Compound, Case, Theory, Mean Bader net atomic charge on yttrium [e], Mean Bader net atomic charge on zirconium [e], Mean Bader net atomic charge on oxygen [e], Mean Bader net atomic charge on hydrogen [e]
ZrO₂ in the tetragonal P42/nmc structure with Y replacing 3.12% of the cations and H replacing 1.56% of the anions, "stress-free, one quasi-random Zr31YO63H cell", r2SCAN+rVV10, 2.23, 2.69, -1.35, -0.65